Calculated properties

Compound	Symmetry	Method	ΔH$_f$ [eV atom⁻¹]
La1 Tl2	Cmmm	DFT (r2SCAN)	-0.45